DFT results

Q: What does HSE06@PBE give for tetragonal zirconium oxide (under 2.5 GPa)?
A: The calculated band gap is 6.12 eV.
As measured, ZrO2 (tetragonal, P42/nmc) at ambient pressure has a band gap of 5.8 eV.

Task: estimate the PET-OMat-S (machine-learned potential) result for NaSb in P21/c (ε_[100] = -3%, uniaxial).
Answer: energy relative to the unstrained structure 0.387 meV atom⁻¹ and tension-positive uniaxial stress -0.323 GPa

Task: estimate the PET-OMat-S (machine-learned potential) result for AuNi6Al in P4/mmm.
Answer: elastic constant C44 101.7 GPa, ν (Hill average) 0.330, isotropic aggregate V_P 5.252 km/s, v_t (polycrystal) 2.648 km/s and Debye temperature from elastic constants 387.2 K

Q: What does DFT-PBEsol give for RuPdSi2 in P21 (on the lattice of CoPdSi2)?
A: The avg. NN distance r_NN is 2.405 Å and the ⟨d_NN⟩ (Ru site, 13-fold coordination) is 2.637 Å.

Q: What does DFT-PBEsol give for TiWO5 in Amm2 ((001) plane strained biaxially by -3.6%) (remark: doubtful)?
A: The energy relative to the unstrained structure is 54.95 meV atom⁻¹.

Q: What does GFN1-xTB (tight binding) give for ordered Hf0.25Ti0.75O2 in C222 (under 8 GPa)?
A: The V/N is 10.0 Å^3/atom.

Q: What does revPBE give for TaMoNbWN4 in Pmm2?
A: The D(E) averaged from about 0.2 eV below to about 0.2 eV above E_F is 0.400 states/eV per atom.

Q: What does DFT-r2SCAN give for lanthanum zirconium oxide in Fd-3m (ε = +4.5% along [001], all other strain components zero)?
A: The avg. NN distance r_NN is 2.195 Å, the d_min(O–first shell) is 2.114 Å and the distance from oxygen to the furthest atom in its first coordination sphere is 2.376 Å.